Computed values

| Crystal | Symmetry | System | Functional | Result |
|---|---|---|---|---|
| Ba4GaTaO8 | C2/m | - | DFT-r2SCAN | orientationally averaged effective hole mass (harmonic average) 3.528 m_0 |
| Zn2HfSnO6 | R3 | - | DFT-PBEsol | K0 185 GPa |
| Zn2PI | P3m1 | - | PBE+D3(BJ) | elastic constant C13 7.93 GPa; elastic constant C33 46.50 GPa; elastic constant C44 3.93 GPa; Poisson's ratio from the Hill-averaged bulk and shear moduli 0.326 |
| Cd2MnSeTe2 | Imm2 | -3% biaxial strain parallel to (001), zero out-of-plane strain | DFT-HSE06 | net magnetization 0.8 μ_B/atom |
| ordered CuTa0.5Nb0.5O3 | R3 | at 6 GPa | SevenNet-l3i5 (machine-learned potential) | atomic volume 11 Å³/atom |
| antiperovskite Sc3BPb | - | - | DFT-PBE | K0 79 GPa |
| Sr2VSnS6 | P-3m1 | - | MACE-MPA-0 (machine-learned potential) | ΔHf -1.0 eV per atom |
| SbGaN2 | P3m1 | - | DFT-PBE | atomic volume 17 Å³/atom |
| ordered MoS1.5Te0.5 | P-6m2 | P3m1-ordered, unlike-pair fraction 15% | MACE-MPA-0+D3(BJ) (machine-learned potential) | ΔHf -0.8 eV per atom |
| Th3P4-type hafnium(IV) nitride | - | - | DFT-PBE | me* 0.37 m_0 |
| ordered GeS0.25Se0.5Te0.25 | Cm | - | DFT-PBE | ΔHf -0.2 eV per atom |
| ordered InP0.5As0.25Sb0.25 | R3m | - | DFT-PBE | atomic volume 30 Å³/atom |
| ordered Mg0.5Hg0.5Se | P3m1 | - | DFT-PBE | atomic volume 29 Å³/atom |
| HfTiTa2Si8 | Pm | -1.2% biaxial strain in the (001) plane | revPBE | density of states within about 0.4 eV of the Fermi energy 0.401 states/eV per atom |
| TiSiC2 | P3m1 | +2% biaxial strain parallel to (0001), zero out-of-plane strain | HSE06+D3(BJ) | calculated direct band gap 2.062 eV |
| CoAl (cobalt aluminide) | P-3m1 | - | DFT-PBEsol | density of states within about 0.4 eV of the Fermi energy 0.812 states/eV per atom; highest spin magnetic moment among all atomic sites 1.267 Bohr magnetons |